DFT results

compound  system  theory  remark  result
amorphous In-Zn oxide (In:Zn = 2:1)  O atom (bonded to 2 In and 2 Zn; 3.52 Å from the defect) at an O vacancy holding one H (charge +1; as H on metal; the missing O was bonded to 3 In and 1 Zn; nearest metals In at 2.0 Å, Zn at 2.2 Å, In at 2.2 Å, In at 2.7 Å and Zn at 3.3 Å)  HSE06 on r²SCAN geometries  such values missed their lab check; a learned potential made the glass  quadrupole coupling C_Q of ¹⁷O 0.66 MHz
amorphous Ga-Zn-O with Ga:Zn = 1:1  O atom (bonded to 3 Ga; 3.07 Å from the defect) at an O vacancy (charge 0; the missing O was bonded to 1 Ga and 3 Zn; nearest metals Zn at 1.6 Å, Ga at 1.6 Å, Zn at 1.8 Å, Ga at 3.0 Å and Zn at 3.0 Å)  LAK on r²SCAN geometries  such values missed their lab check; a learned potential made the glass  quadrupole coupling C_Q of ¹⁷O 5.42 MHz
non-crystalline In–Ga–Zn oxide with [In]:[Ga]:[Zn] = 5:1:6  O atom (bonded to 2 In and 2 Zn; 3.62 Å from the defect) at two interstitial H from a split H2 (charge 0; as one H on metal and a hydroxyl; the metals nearest to either H are Zn at 1.7 Å, Zn at 1.8 Å, In at 2.7 Å, Zn at 2.7 Å and Zn at 2.7 Å)  LAK on r²SCAN geometries  such values missed their lab check; a learned potential made the glass  quadrupole coupling C_Q of ¹⁷O -1.88 MHz
non-crystalline In–Ga–Zn oxide with [In]:[Ga]:[Zn] = 1:2:1  O atom (bonded to 2 Ga and 1 Zn at 1.84 to 2.03 Å), non-defective cell, melt-quench realization 5  r²SCAN with semicore states  such values missed their lab check; a learned potential made the glass  quadrupole coupling C_Q of ¹⁷O 5.18 MHz
amorphous Ga-Zn-O with Ga:Zn = 5:1  O atom (bonded to 2 Ga and 2 Zn; 2.82 Å from the defect) at interstitial H (charge -1; as a hydroxyl; nearest metals Ga at 2.4 Å, Zn at 2.5 Å, Zn at 2.5 Å, Ga at 2.6 Å and Ga at 2.7 Å)  DFT-r2SCAN  such values missed their lab check; a learned potential made the glass; metals trap two of the electrons; includes a lasting rearrangement of the glass; the sign means little, as η is near 1  quadrupole coupling C_Q of ¹⁷O 3.02 MHz; field-gradient asymmetry η 0.99
amorphous Ga-Zn-O with Ga:Zn = 2:1  O atom (bonded to 2 Ga and 2 Zn; to 2 Ga and 1 Zn without the defect; 3.47 Å from the defect) at interstitial H (charge +1; as a hydroxyl; nearest metals Ga at 2.3 Å, Ga at 2.4 Å, Ga at 2.6 Å, Zn at 2.6 Å and Zn at 3.0 Å)  DFT-r2SCAN  such values missed their lab check; a learned potential made the glass  quadrupole coupling C_Q of ¹⁷O -3.14 MHz; field-gradient asymmetry η 0.63
non-crystalline In–Ga–Zn oxide with [In]:[Ga]:[Zn] = 3:1:1  O atom (bonded to 2 In, 1 Ga and 1 Zn at 1.86 to 2.48 Å), non-defective cell, melt-quench realization 6  LAK on r²SCAN geometries  such values missed their lab check; a learned potential made the glass  quadrupole coupling C_Q of ¹⁷O -3.22 MHz
amorphous Ga-Zn-O with Ga:Zn = 1:5  O atom (bonded to 4 Zn; 2.75 Å from the defect) at interstitial H (charge -1; as a hydroxyl; nearest metals Zn at 2.3 Å, Zn at 2.4 Å, Zn at 2.6 Å, Ga at 2.6 Å and Zn at 2.6 Å)  LAK on r²SCAN geometries  such values missed their lab check; a learned potential made the glass; metals trap two of the electrons, and in HSE06 such forms are almost never as stable as charge +1; includes a lasting rearrangement of the glass  quadrupole coupling C_Q of ¹⁷O -1.54 MHz
amorphous In-Zn-O with In:Zn = 1:2  O atom (bonded to 1 In and 3 Zn; 2.74 Å from the defect) at an O vacancy holding one H (charge -1; as H on metal; the missing O was bonded to 4 Zn; nearest metals Zn at 1.8 Å, Zn at 1.8 Å, Zn at 2.0 Å, Zn at 2.1 Å and Zn at 2.9 Å)  DFT-r2SCAN  such values missed their lab check; a learned potential made the glass; it may ionize in a larger cell; metals trap two of the electrons, and in HSE06 such forms are almost never as stable as charge +1  quadrupole coupling C_Q of ¹⁷O 1.41 MHz; field-gradient asymmetry η 0.68
amorphous In-Ga-Zn oxide (In:Ga:Zn = 1:1:4)  O atom (bonded to 1 In, 2 Ga and 1 Zn; 3.19 Å from the defect) at interstitial H (charge -1; as H on metal; nearest metals Zn at 1.9 Å, In at 1.9 Å, Zn at 2.2 Å, Zn at 2.5 Å and Zn at 3.2 Å)  LAK on r²SCAN geometries  such values missed their lab check; a learned potential made the glass; usually not the lowest form at this charge; includes a lasting rearrangement of the glass  quadrupole coupling C_Q of ¹⁷O 2.56 MHz
amorphous In-Ga-O with In:Ga = 2:1  O atom (bonded to 3 In; 2.69 Å from the defect) at an O vacancy holding one H (charge +1; as H on metal; the missing O was bonded to 2 In and 2 Ga; nearest metals Ga at 2.0 Å, In at 2.0 Å, In at 2.2 Å, Ga at 2.5 Å and Ga at 3.7 Å)  DFT-r2SCAN  such values missed their lab check; a learned potential made the glass  quadrupole coupling C_Q of ¹⁷O 4.92 MHz; field-gradient asymmetry η 0.26
non-crystalline In–Ga–Zn oxide with [In]:[Ga]:[Zn] = 2:3:1  O atom (bonded to 2 Ga and 1 Zn; 3.08 Å from the defect) at interstitial H (charge -1; as H on metal; nearest metals In at 1.7 Å, Zn at 2.7 Å, Zn at 2.9 Å, Ga at 3.3 Å and Ga at 3.8 Å)  LAK on r²SCAN geometries  such values missed their lab check; a learned potential made the glass; usually not the lowest form at this charge; includes a lasting rearrangement of the glass  quadrupole coupling C_Q of ¹⁷O 5.00 MHz
amorphous In-Ga-O with In:Ga = 1:2  O atom (bonded to 2 In and 1 Ga; 2.63 Å from the defect) at an O vacancy (charge 0; the missing O was bonded to 1 In and 2 Ga; nearest metals Ga at 1.6 Å, In at 1.7 Å, Ga at 1.9 Å, Ga at 3.0 Å and Ga at 3.4 Å)  DFT-r2SCAN  such values missed their lab check; a learned potential made the glass  quadrupole coupling C_Q of ¹⁷O 5.58 MHz; field-gradient asymmetry η 0.66
amorphous In-Ga-O with In:Ga = 1:1  O atom (bonded to 3 In and 1 Ga at 1.94 to 2.38 Å), non-defective cell, melt-quench realization 6  LAK on r²SCAN geometries  such values missed their lab check; a learned potential made the glass  quadrupole coupling C_Q of ¹⁷O -1.86 MHz
Ga₂O₃ with an amorphous structure  O atom (bonded to 3 Ga at 1.85 to 2.09 Å), non-defective cell, melt-quench realization 6  r²SCAN with semicore states  such values missed their lab check; a learned potential made the glass  quadrupole coupling C_Q of ¹⁷O 5.96 MHz
amorphous In-Ga-Zn oxide (In:Ga:Zn = 1:4:1)  O atom (bonded to 1 In and 2 Ga at 1.85 to 2.04 Å), defect-free, quenched sample 7  LAK on r²SCAN geometries  such values missed their lab check; a learned potential made the glass  quadrupole coupling C_Q of ¹⁷O 5.15 MHz
non-crystalline In–Ga–Zn oxide with [In]:[Ga]:[Zn] = 2:1:2  O atom (bonded to 3 In and 1 Zn; 3.82 Å from the defect) at interstitial H (charge +1; as a hydroxyl; nearest metals Zn at 2.4 Å, Zn at 2.4 Å, In at 2.5 Å, In at 2.6 Å and Ga at 2.7 Å)  HSE06 on r²SCAN geometries  such values missed their lab check; a learned potential made the glass  quadrupole coupling C_Q of ¹⁷O -1.92 MHz
non-crystalline In–Ga–Zn oxide with [In]:[Ga]:[Zn] = 10:1:1  O atom (bonded to 3 In and 1 Ga; 3.02 Å from the defect) at interstitial H (charge +1; as a hydroxyl; nearest metals In at 2.6 Å, Ga at 2.7 Å, In at 2.7 Å, In at 3.3 Å and In at 3.4 Å)  DFT-r2SCAN  such values missed their lab check; a learned potential made the glass; includes a lasting rearrangement of the glass  quadrupole coupling C_Q of ¹⁷O -3.24 MHz; field-gradient asymmetry η 0.69
amorphous In-Ga-Zn oxide (In:Ga:Zn = 1:3:2)  O atom (bonded to 3 Ga; 2.85 Å from the defect) at an O vacancy with one H 3.8 Å away (charge -1; as H on metal; the missing O was bonded to 3 Ga; the metals nearest to the vacant site are Ga at 1.4 Å, In at 2.1 Å, Zn at 2.4 Å, Ga at 3.3 Å and Ga at 3.4 Å)  DFT-r2SCAN  such values missed their lab check; a learned potential made the glass; metals trap two of the electrons, and in HSE06 such forms are almost never as stable as charge +1  quadrupole coupling C_Q of ¹⁷O 5.57 MHz; field-gradient asymmetry η 0.62
non-crystalline In–Ga–Zn oxide with [In]:[Ga]:[Zn] = 4:1:1  O atom (bonded to 2 In, 1 Ga and 1 Zn; 3.15 Å from the defect) at interstitial H (charge -1; as H on metal; nearest metals Zn at 1.7 Å, In at 1.8 Å, Ga at 2.8 Å, In at 3.3 Å and In at 3.4 Å)  HSE06 on r²SCAN geometries  such values missed their lab check; a learned potential made the glass; usually not the lowest form at this charge  quadrupole coupling C_Q of ¹⁷O -1.59 MHz
amorphous Ga-Zn-O with Ga:Zn = 1:2  O atom (bonded to 1 Ga and 3 Zn; 3.49 Å from the defect) at an O vacancy (charge +2; the missing O was bonded to 2 Ga and 1 Zn; nearest metals Zn at 2.8 Å, Ga at 2.9 Å, Ga at 3.0 Å, Zn at 3.0 Å and Ga at 3.3 Å)  DFT-r2SCAN  such values missed their lab check; a learned potential made the glass; includes a lasting rearrangement of the glass  quadrupole coupling C_Q of ¹⁷O 2.20 MHz; field-gradient asymmetry η 0.68
non-crystalline In–Ga–Zn oxide with [In]:[Ga]:[Zn] = 2:1:3  O atom (bonded to 1 In, 2 Ga and 1 Zn at 1.87 to 2.57 Å), non-defective cell, melt-quench realization 6  LAK on r²SCAN geometries  such values missed their lab check; a learned potential made the glass  quadrupole coupling C_Q of ¹⁷O 3.07 MHz
amorphous In-Ga oxide (In:Ga = 3:1)  O atom (bonded to 2 In and 1 Ga; 2.87 Å from the defect) at an O vacancy holding two H (charge +2; as one H on metal and a hydroxyl; the missing O was bonded to 3 In and 1 Ga; nearest metals Ga at 2.0 Å, In at 2.1 Å, In at 2.2 Å, In at 2.4 Å and In at 3.6 Å)  DFT-r2SCAN  such values missed their lab check; a learned potential made the glass  quadrupole coupling C_Q of ¹⁷O 6.34 MHz; field-gradient asymmetry η 0.42
non-crystalline In–Ga–Zn oxide with [In]:[Ga]:[Zn] = 5:1:3  O atom (bonded to 1 In, 1 Ga and 2 Zn; 3.21 Å from the defect) at an O vacancy (charge 0; the missing O was bonded to 2 In and 2 Zn; nearest metals Zn at 1.6 Å, Zn at 1.7 Å, In at 2.0 Å, In at 2.3 Å and Ga at 3.3 Å)  HSE06 on r²SCAN geometries  such values missed their lab check; a learned potential made the glass; the structure isn't a minimum in HSE06  quadrupole coupling C_Q of ¹⁷O -2.99 MHz
amorphous In-Zn-O with In:Zn = 1:3  O atom (bonded to 1 In and 3 Zn; 2.42 Å from the defect) at interstitial H (charge -1; as H on metal; nearest metals Zn at 1.6 Å, Zn at 1.7 Å, Zn at 2.0 Å, Zn at 2.6 Å and Zn at 3.4 Å)  DFT-r2SCAN  such values missed their lab check; a learned potential made the glass; usually not the lowest form at this charge  quadrupole coupling C_Q of ¹⁷O 2.44 MHz; field-gradient asymmetry η 0.78
amorphous In-Ga-O with In:Ga = 1:5  O atom (bonded to 1 In and 2 Ga; 3.24 Å from the defect) at an O vacancy (charge +2; the missing O was bonded to 3 Ga; nearest metals Ga at 1.9 Å, Ga at 2.2 Å, Ga at 2.8 Å, Ga at 3.0 Å and Ga at 3.3 Å)  HSE06 on r²SCAN geometries  such values missed their lab check; a learned potential made the glass; includes a lasting rearrangement of the glass  quadrupole coupling C_Q of ¹⁷O 6.18 MHz
amorphous In-Ga-Zn oxide (In:Ga:Zn = 3:2:1)  O atom (bonded to 1 In and 2 Ga; to 2 In and 2 Ga without the defect; 2.50 Å from the defect) at an O vacancy (charge +2; the missing O was bonded to 3 In; nearest metals In at 2.0 Å, In at 2.3 Å, In at 2.4 Å, Ga at 3.1 Å and Ga at 3.4 Å)  LAK on r²SCAN geometries  such values missed their lab check; a learned potential made the glass  quadrupole coupling C_Q of ¹⁷O 4.31 MHz
amorphous In-Zn-O with In:Zn = 1:5  O atom (bonded to 1 In and 3 Zn; 3.36 Å from the defect) at an O vacancy holding two H (charge +2; as one H on metal and a hydroxyl; the missing O was bonded to 2 In and 2 Zn; nearest metals Zn at 1.9 Å, Zn at 1.9 Å, In at 2.6 Å, In at 2.9 Å and Zn at 3.3 Å)  HSE06 on r²SCAN geometries  such values missed their lab check; a learned potential made the glass  quadrupole coupling C_Q of ¹⁷O -2.11 MHz
In₂O₃ with an amorphous structure  O atom (bonded to 4 In; 3.90 Å from the defect) at an O vacancy holding one H (charge -1; as H on metal; the missing O was bonded to 3 In; nearest metals In at 1.7 Å, In at 1.9 Å, In at 2.2 Å, In at 3.3 Å and In at 3.7 Å)  LAK on r²SCAN geometries  such values missed their lab check; a learned potential made the glass; the structure isn't a minimum in HSE06; it may ionize in a larger cell; metals trap two of the electrons, and in HSE06 such forms are almost never as stable as charge +1  quadrupole coupling C_Q of ¹⁷O 2.46 MHz
amorphous In-Ga-Zn oxide (In:Ga:Zn = 1:1:2)  O atom (bonded to 1 In, 1 Ga and 1 Zn; 2.82 Å from the defect) at an O vacancy holding one H (charge +1; as H on metal; the missing O was bonded to 1 Ga and 3 Zn; nearest metals Zn at 1.8 Å, Zn at 1.8 Å, Zn at 2.2 Å, Ga at 2.7 Å and Zn at 3.3 Å)  LAK on r²SCAN geometries  such values missed their lab check; a learned potential made the glass  quadrupole coupling C_Q of ¹⁷O 3.65 MHz
non-crystalline In–Ga–Zn oxide with [In]:[Ga]:[Zn] = 2:1:1  O atom (bonded to 2 In and 1 Ga; 2.26 Å from the defect) at an O vacancy holding two H (charge +2; as one H on metal and a hydroxyl; the missing O was bonded to 1 In, 2 Ga and 1 Zn; nearest metals Ga at 1.7 Å, Zn at 2.0 Å, In at 2.2 Å, Ga at 2.9 Å and In at 3.8 Å)  LAK on r²SCAN geometries  such values missed their lab check; a learned potential made the glass; the sign means little, as η is near 1  quadrupole coupling C_Q of ¹⁷O -3.78 MHz